Simulation summary

Task: estimate the PBEsol ΔSCF on r2SCAN+rVV10 geometries result for a surface Cu atom (bonded to 9 Cu, and to Cl of the adsorbate; level with the adsorbate-free surface's top heavy atom; one of 9 alike) beside reacted BiCl3 (split into Bi (on Cu) and 3 × Cl (on Cu)) on bare Cu(111) (coverage 1.14 per nm²) (remark: its lab check passed, but had no case like this; other products may be lower).
Answer: Cu 2p3/2 binding energy (referenced to the Fermi level, calibrated to one measured line) 932.64 eV and Cu 2p3/2 binding energy shift relative to the substrate peak -0.17 eV